triclinic Sr₃CaPb₂Sn₂O₁₂ (P1, No. 1) by optB86b-vdW (remark: doubtful: it includes the strain energy of another functional's geometry) => energy of mixing from Sr2PbSnO6 and Ca2PbSnO6 in the P21/c structure 5.999 meV/atom
SrCa3Pb2Sn2O12 (P1) by optB86b-vdW (remark: doubtful: it includes the strain energy of another functional's geometry) => energy of mixing from Sr2PbSnO6 and Ca2PbSnO6 in the P21/c structure 5.913 meV/atom